Simulation summary

Calculations on K2PtNpO6 (space group I4/mmm) with r2SCAN meta-GGA yield a lowest bare plasma energy over all polarisations of 0.25 eV.
With r2SCAN meta-GGA, we obtain for Ba2PdAuAl6 (space group R-3m) a Pd quadrupolar coupling constant C_Q (absolute value) of 20.6 MHz, a maximum palladium nuclear quadrupole resonance (NQR) frequency of 6.18 MHz, a V_zz at the Au nucleus of -1.94 ×10²¹ V/m², an EFG asymmetry parameter η at the Au site of 0.00, an Au quadrupolar coupling constant C_Q (absolute value) of 25.7 MHz and a maximum gold nuclear quadrupole resonance (NQR) frequency of 12.8 MHz.
With r²SCAN+rVV10, we obtain for the Sn(100)/YF3(010) interface an equilibrium interface separation d_eq of 2.86 Å.
With r2SCAN meta-GGA, we obtain for Sc2HfZr4 (space group R3m) an electron count per formula unit in the interstitial region of 0.13.
Calculations on AuPuF6 (space group P-1) with r2SCAN meta-GGA yield a density of states effective mass for electrons of 14 m₀, a conduction-band effective DOS at room temperature of 1.4e+21 cm⁻³, a separation between the lowest conduction band and the next one of the same spin of 0.27 eV, an effective mass of holes of 9.4 m₀, a valence-band density-of-states effective mass of 7.3 m₀ and an effective density of states in the valence band at room temperature of 4.9e+20 cm⁻³.
Calculations on Rb2Hg2Te2S (space group C2/m) with r²SCAN+rVV10 yield a Hg quadrupolar coupling constant C_Q (absolute value) of 201 MHz and a maximum mercury nuclear quadrupole resonance (NQR) frequency of 101 MHz.
With r²SCAN with HSE06 band edges, we obtain for nickel incorporated on the magnesium sublattice in karrooite (MgTi2O5) (at the allowed chemical potentials that minimize its formation energy) a formation energy at the VBM for charge state 0 of 0.32 eV.
With r²SCAN+SOC, we obtain for Cr2GeC (space group R-3m) a m_orb(Cr) for M ∥ c of -0.014 Bohr magnetons, a m_orb(Ge) for M ∥ c of 0.003 Bohr magnetons, a m_L(Cr) with spins along the a direction of -0.007 Bohr magnetons and a m_L(Ge) with spins along the a direction of -0.001 Bohr magnetons.
With r2SCAN meta-GGA, we obtain for Ba2Mg6RhZn (space group R-3m) a Mg quadrupolar coupling constant C_Q (absolute value) of 11.8 MHz, a maximum magnesium nuclear quadrupole resonance (NQR) frequency of 3.52 MHz, a V_zz at the Rh nucleus of -5.96 ×10²¹ V/m², an EFG asymmetry parameter η at the Rh site of 0.00, a V_zz at the Zn nucleus of 0.97 ×10²¹ V/m² and an EFG asymmetry parameter η at the Zn site of 0.00.
Calculations on the 193Ir Mössbauer spectrum of NiIrPt2 (space group Cmmm) with r2SCAN meta-GGA yield a quadrupole splitting ΔE_Q of Ir of 0.44 mm/s, a V_zz at the Ir nucleus of 2.61 ×10²¹ V/m² and an EFG asymmetry parameter η at the Ir site of 0.77.
With r2SCAN meta-GGA, we obtain for BaPt2GaGe (space group I4mm) a V_zz at the Pt nucleus of 8.85 ×10²¹ V/m² and an EFG asymmetry parameter η at the Pt site of 0.15.
Calculations on Ca5Te4Se (space group Immm) with HSE06+SOC yield a relaxation-time-normalized electrical conductivity of the undoped crystal at 900 K of 2e-05 ×10¹⁸ per Ω m s.
With r2SCAN meta-GGA, we obtain for the neutral yttrium vacancy in YSc4Al5 (space group P4/mmm) (Y-rich) (remark: ends as Sc on Y's site beside a vacancy of Sc) a ΔM_net of 0.0 Bohr magnetons.
Calculations on Cu2ZnSnS4 (space group P-42c) with GW (G0W0@r²SCAN) yield a calculated electronic band gap of 1.2 eV.
With r2SCAN meta-GGA, we obtain for Ba2RhTiO6 (space group Fm-3m) a Curie temperature of 218 K, a spin wave stiffness parameter D_sw of 571 meV Å² and an exchange stiffness of 1.8 pJ/m.
With HSE06+SOC, we obtain for In0.6875Al0.125Ga0.1875As0.6875Sb0.3125/InAs0.5625P0.125Sb0.3125 (substrate: GaSb(001)) a barrier height for electrons going from In0.6875Al0.125Ga0.1875As0.6875Sb0.3125 to InAs0.5625P0.125Sb0.3125 of -0.152 eV and a calculated bandgap of InAs0.5625P0.125Sb0.3125 of 0.125 eV.
With r²SCAN+SOC, we obtain for TlCrAsO6 (space group C2) a Cr orbital moment for magnetization along [0.56 0 1] of -0.031 Bohr magnetons.
Calculations on Zr4MnRu3 (space group P4/mmm) with r2SCAN meta-GGA yield a Curie temperature of 970 K, a mean-field critical temperature of 1340 K, a Weiss temperature θ_W of 1340 K and a magnon energy bandwidth of 556 meV.
Calculations on BaSrTiSe4 (space group P2_1/m) with r²SCAN+SOC yield a conductivity-to-relaxation-time ratio (undoped, most conductive direction, 900 K) of 9.1e-05 ×10¹⁸ per Ω m s, an undoped conductivity-to-relaxation-time ratio in the second most conductive principal direction at 900 K of 1.8e-05 ×10¹⁸ per Ω m s and a lowest principal conductivity over scattering time at 900 K without doping of 7.8e-06 ×10¹⁸ per Ω m s.
Calculations on tantalum on the aluminum site in titanite-type CaAlTaO5 (at the allowed chemical potentials that minimize its formation energy) with r²SCAN with HSE06 band edges (remark: further charges may be stable) yield a defect formation energy E^f for a mid-gap Fermi level of -1.73 eV.
With r2SCAN meta-GGA, we obtain for the 189Os Mössbauer spectrum of CsNaOs2O8 (space group P-3m1) a Mössbauer quadrupole coupling of osmium of 19.25 mm/s, a V_zz at the Os nucleus of 27.0 ×10²¹ V/m² and an EFG asymmetry parameter η at the Os site of 0.13.
Calculations on a native yttrium interstitial in xenotime YPO4 (space group I4_1/amd) with HSE06 hybrid DFT yield an E_CBM - E(−/3−) of 1.71 eV.
With r²SCAN+rVV10, we obtain for the 193Ir Mössbauer spectrum of KCoIrCl6 (space group C2) a quadrupole splitting ΔE_Q of Ir of 0.31 mm/s, a V_zz at the Ir nucleus of 2.03 ×10²¹ V/m² and an EFG asymmetry parameter η at the Ir site of 0.15.
With r2SCAN meta-GGA, we obtain for the neutral praseodymium vacancy in Ruddlesden–Popper NaPrTiO4 (Pr-rich) a defect formation energy of 12.9 eV.